crystal & symmetry & system & theory & Ar vibrational energy ħω (lowest of three modes, frozen host lattice) [meV] & ħω_2 of Ar in the frozen host (ω$_1$ ≤ ω$_2$ ≤ ω$_3$) [meV] & highest Ar vibrational frequency ħω in the rigid-lattice approximation [meV] \\
\hline
elemental ruthenium & P6$_3$/mmc, hexagonal & Ar bound to a monovacancy, Ar at a site neighboring 12 Ru & r2SCAN meta-GGA & 16 & 18 & 18 \\